We ran rev-vdW-DF2 on a Te substitutional on I in SbSeI (antimony selenide iodide) in Pnma (with 8.33% tellurium) (remark: doubtful) and found that its net μ_spin per cell is 0.460 μB and its maximum site-projected spin moment is 0.142 μB. When a Ge substitutional on In (site 1 of 4) in In₄Al₃P₆As in R3m (substitution level 1/12) is calculated with HSE06 hybrid DFT (remark: doubtful), the net μ_spin per cell is 0.500 μB and the maximum site-projected spin moment is 0.068 μB. When a neutral vacant Ge site in Ba₂ZrGeO₆ in Fm-3m (40-atom host supercell) is calculated with GGA-PBEsol (remark: doubtful: the moment doesn't fit the electron count, so bands are partly filled on this k-mesh), the net μ_spin per cell is 3.333 μB and the maximum site-projected spin moment is 0.454 μB. When a Ge substitutional on P in KPO₂H₂ in C2/c (substitution level 1/4) is calculated with r2SCAN meta-GGA, the net μ_spin per cell is 1 μB and the maximum site-projected spin moment is 0.289 μB. When Ni substituting for Cu in Cu2TlAlSe4 in I-42m (1 in 8) is calculated with r2SCAN meta-GGA (remark: doubtful: the moment doesn't fit the electron count, so bands are partly filled on this k-mesh), the net μ_spin per cell is 1.518 μB and the maximum site-projected spin moment is 1.072 μB. When a Fe substitutional on Si in Cu₂HgSiSe₄ in Pmn2₁ (substitution level 1/4) is calculated with r2SCAN meta-GGA, the net μ_spin per cell is 4.001 μB and the maximum site-projected spin moment is 3.497 μB. We ran r2SCAN meta-GGA on a C substitutional on O (site 3 of 4) in NbVO₅ in Pnma (substitution level 1/20) and found that its net μ_spin per cell is 2 μB and its maximum site-projected spin moment is 0.898 μB. We ran r2SCAN+rVV10 on a neutral Ga vacancy in SrGa2S2Se2 in Cccm (42-atom cell) and found that its net μ_spin per cell is 1 μB and its maximum site-projected spin moment is 0.298 μB. We ran HSE06 hybrid DFT on a Ge substitutional on B in Mg₃BN₃ (magnesium boronitride) in P6₃/mmc (with 25% germanium) and found that its net μ_spin per cell is 1 μB and its maximum site-projected spin moment is 0.200 μB. When a Co substitutional on Ag in AgBC₄N₄ (silver tetracyanoborate) in P-43m (substitution level 1/4) is calculated with r2SCAN+rVV10, the net μ_spin per cell is 2 μB and the maximum site-projected spin moment is 1.975 μB. We ran r2SCAN-L on In substituting for Ge (6-fold site) in CaGe2O5 in Pbam (1 in 8) and found that its net μ_spin per cell is 1 μB and its maximum site-projected spin moment is 0.188 μB. We ran r2SCAN+rVV10 on Se substituting for B in Co20Al3B6 in Fm-3m (1 in 6) (remark: doubtful) and found that its net μ_spin per cell is 23.77 μB. When a vanadium substitutional on Si (next to 1 C) in Si₅CGe₄ in I-4 (substitution level 1/15) is calculated with WC, the net μ_spin per cell is 1 μB and the maximum site-projected spin moment is 0.990 μB. When an In substitutional on Co in Sr₃CoPtO₆ in R-3c (substitution level 1/4) is calculated with GGA-PBEsol, the net μ_spin per cell is 8 μB and the maximum site-projected spin moment is 2.332 μB. When a Pt substitutional on Ag in chalcopyrite silver gallium disulfide (with 12.5% platinum) is calculated with AM05 (remark: doubtful: the moment doesn't fit the electron count, so bands are partly filled on this k-mesh), the net μ_spin per cell is 0.852 μB and the maximum site-projected spin moment is 0.400 μB. We ran mBJ on a neutral Ge vacancy (site 3 of 5) in SiGe5N8 in Pm (28-atom cell) and found that its net μ_spin per cell is 4 μB and its maximum site-projected spin moment is 0.624 μB.